According to HSE06, the neutral point defect V_Sc (16-fold site) in Ni7Sc3P4 (C2/m) (relative to the pure elements, supercell of 28 atoms) (remark: doubtful: it includes the strain energy of another functional's geometry) has a ΔEf of 4.33 eV.

At the SCAN+rVV10 level, a (101)-oriented surface of SnGa6 (P4/nbm) (9.4 Å thick) (remark: doubtful: it includes the strain energy of another functional's geometry) shows an E_surf of 0.61 J/m^2.

According to optB86b-vdW, Ni4Ru8VTi3 (I4/mmm) has an electronic density of states near the Fermi level (within about 0.4 eV) of 0.949 states/eV per atom.

At the PBEsol level, Pb3S2Te (C2/c) shows a heat of formation of -0.46 eV atom⁻¹.

According to r²SCAN+rVV10, the point defect Bi_S in SnS2 (C2/m) (1 out of 24) has a net spin magnetic moment per cell of 1 μB and a largest on-site spin moment of 0.432 μB.

According to HISS, the (100) surface of Nb2RuSi2 (P4/mbm) (9.1 Å film) (remark: doubtful: the k-mesh, or the interpolation on it, may be too coarse) has a work function Φ of 4.62 eV.

According to HSEsol, the (010) surface of SrBiO2Cl (P21/m) (6.3 Å film) (remark: doubtful: it includes the strain energy of another functional's geometry) has an E_surf of 0.56 J/m^2.

At the r²SCAN+D3(BJ)-ATM level, a (110)-oriented surface of PdPt2 (I4/mmm) (5.9 Å thick) shows an electronic density of states near the Fermi level (within about 0.2 eV) of 1.825 states/eV per atom.

According to PBEsol, Au substituting for Zn (next to 4 Sc, 3 Zn and 4 Zr) in Sc2Zr3Zn2 (R3m) (1 in 8) has an energy of substitution of -0.76 eV.

At the LDA level, a neutral S-on-Se antisite in Al2S2Se (I41md) (40-atom cell, from the pure elements) (remark: doubtful: it includes the strain energy of another functional's geometry) shows a ΔEf of -0.41 eV.

At the rMS-RPBEl level, the point defect Cd_In in InKCs2Cl6 (Fm-3m) (1 out of 4) (remark: doubtful: it includes the strain energy of another functional's geometry) shows an energy of substitution of 2.61 eV.

According to PET-MAD-S 1.6 (machine-learned potential), Os2Sb2TeS (P-1) has a transverse sound velocity vt of the polycrystalline aggregate of 2.930 km/s and a Debye temperature from elastic constants of 351.2 K.